DFT results

HSE06 hybrid DFT gives a silver-for-zinc substitution (Ag$_{\mathrm{Zn}}$) in wurtzite zinc oxide (charge +1, spin 1, about Cs symmetry, nucleus: Zn with 4 O at 1.95 to 2.03 Å, 3.24 Å from the atom with the most spin) (remark: the isotropic part lacks core polarization) a ⁶⁷Zn HFC tensor eigenvalue of least magnitude of -4.48 MHz, a principal component of A(⁶⁷Zn) with the second-largest absolute value of -5.99 MHz and a largest-magnitude principal value of the ⁶⁷Zn hyperfine tensor of -6.08 MHz.